Mn4Se2S3 [C2/m]; r²SCAN; field gradient Vzz (Se): -4.68 ×10²¹ V/m²; field gradient's asymmetry (Se): 0.22